Computed values

Si, ruthenium interstitial (Ruᵢ), net spin 1 μB at charge +1 and 2 μB at charge 0
functional: HISS
offset ΔQ of the potential energy curve minima for charge states +1 and 0: 0.75 amu^½ Å
largest atom displacement on changing charge state, +1/0: 0.04 angstrom

the reaction N2H4* → 2 NH2* on Ir(211) precovered with 1.6 acac per nm², 1.82 nm² cell, acac: acetylacetonate
functional: RPBE//rev-vdW-DF2
remark: the layer rearranges into a higher form than its reference, and a lower one may exist; the layer has a lower arrangement that the search missed; the search may have missed a lower arrangement of the layer
E_TS − E_IS, with the adsorbed reactant as initial state: 0.27 eV

near-interfacial In DB backed by one O and two P in the HfO₂/InP(001) heterostructure (In-terminated substrate), 0.9 Å into the InP from interface 2, the lower cation-terminated (001) face of InP against HfO2, total charge +1, reaction: In-H → bare In + H in a nearby bond
functional: HISS
remark: one path at one site in one model; an end point may not be fully relaxed; the products have a lower arrangement; not checked against measurements
final-state energy relative to the neutral passivated site and a hole at the InP valence-band maximum: -0.48 eV

AlH(CH₃O)* → AlH* + CH₃O* on D0₂₃ ZrAl₃(110) (Al-terminated)
functional: r2SCAN+rVV10//rev-vdW-DF2
remark: the same calculation in rev-vdW-DF2 missed its lab check
E_TS − E_IS, with the adsorbed reactant as initial state: 0.61 eV

pristine Ta(110) surface, reaction OH* → O* + H* (ligand's decomposition on a metal; following H2O → OH* + H), 1.23 nm² cell
functional: r2SCAN+rVV10
Bader charge on the reacting O atom in the transition state: -1.21 e
Bader charge on the reacting H atom in the transition state: 0.20 e

the reaction Al(CH3)2Cl* → Al(CH3)2* + Cl* on Al/Co-terminated CoAl(110) precovered with 3.3 PF3 per nm², 0.91 nm² cell
functional: harmonic transition-state theory on r2SCAN+rVV10//rev-vdW-DF2
remark: the same calculation in rev-vdW-DF2 missed its lab check on clean surfaces' barriers; an adsorbate has partly split; the energy of spin polarization is rev-vdW-DF2's; the saddle is mainly another motion than the bond's breaking; the slab's lower magnetic state isn't used; may be too fast, as any rise to the separated fragments isn't counted
log10(k_f/s⁻¹) at 200 °C: 9.0
log10(k_f/s⁻¹) at 300 °C: 9.6
log10(k_f/s⁻¹) at 400 °C: 10.0

reaction AlH(Me-amd)* → Al(Me-amd)* + H* on Al/Ru-terminated RuAl(110), Me-amd: N,N'-dimethylacetamidinate
functional: rev-vdW-DF2
remark: this method missed its lab check; the top lies below the separated reactants or products
E_TS − E_IS, with the adsorbed reactant as initial state: 0.09 eV

single-layer NbOBr₂ with the NbOI₂-type structure, at +2% strain along the halogen-bridged axis with the other axis held, relaxed from a polar start
functional: r2SCAN+rVV10
remark: not checked against measurements
valence band maximum relative to the vacuum above (at X): -5.921 eV
energy of the conduction band bottom at Y with the top-side vacuum level set to zero: -4.892 eV